When a ruthenium substitutional on carbon in 4H-carborundum (4H structure, k site of the C sublattice, charge-neutral defect) is calculated with PBEsol (partly with r²SCAN force constants) + T-matrix (remark: not checked against measurements; from a small supercell, whose images affect the defect strongly), the lowest frequency of resonant phonon scattering, identified from phase shifts, sharp or broad is 1.9 THz.
When a cadmium substitutional on silicon in zinc-blende GeSi (F$\bar{4}$3m) (ordered model, q = -2) is calculated with r²SCAN + T-matrix (remark: not checked against measurements; the real, disordered material conducts heat much less well), the lowest frequency of resonant phonon scattering, identified from phase shifts, sharp or broad is 1.8 THz.